Calculated properties

We ran PBEsol on a (0001)-oriented film of ScCd3 (about 10 Å thick, with zinc in place of the outermost cadmium) (remark: doubtful) and found that its density of states N(E) averaged over approximately E_F ± 0.2 eV is 0.669 states/eV per atom.

We ran LDA on the (110) facet of body-centered cubic W (6.8-Å-thick slab) and found that its density of states N(E) averaged over approximately E_F ± 0.2 eV is 0.937 states/eV per atom.

We ran RPBE on the (010) facet of HfTiSi2 in #26 (10.2-Å-thick slab) and found that its density of states N(E) averaged over approximately E_F ± 0.2 eV is 0.681 states/eV per atom.

We ran PBE on the (010) facet of CoNiB2 in #38 (7.2-Å-thick slab) and found that its density of states N(E) averaged over approximately E_F ± 0.2 eV is 0.590 states/eV per atom.